Simulation summary

We ran ωB97M-V//ωB97X-D3(BJ) on the gas-phase dissociation Si(vinyl)Cl⁺ → SiCl⁺ + C2H3 (remark: not checked against measurements) and found that its E_diss at 0 K is 2.23 eV.
When the gas-phase dissociation HfF4(PH3)⁺ (in loosely held pieces) → HfF4⁺ + PH3 is calculated with ωB97M-V//ωB97X-D3(BJ) (remark: not checked against measurements), the E_diss at 0 K is 4.63 eV.
We ran ωB97M-V//ωB97X-D3(BJ) on the gas-phase dissociation ZrCl3(NCO)⁻ → ZrCl3 + NCO⁻ (remark: not checked against measurements) and found that its E_diss at 0 K is 3.19 eV.
When the gas-phase dissociation AlMe(NHMe)⁻ → Al(NHMe) + CH3⁻ is calculated with ωB97M-V//ωB97X-D3(BJ) (remark: not checked against measurements), the E_diss at 0 K is 2.55 eV.